Calculated properties

SrCa4O5(010) surface (space group C2/m), t_film = 3.4 Å by LDA (remark: doubtful: it includes the strain energy of another functional's geometry) => specific surface energy 1.43 J m⁻²